Calculated properties

LiCu3Sn3O8 [R-3m] was studied in r2SCAN, where its magnetic moment equals 0.00 μB/atom. Within r2SCAN, Li2In3 [P4/m] is found to have a magnetic moment of 0.00 μB/atom.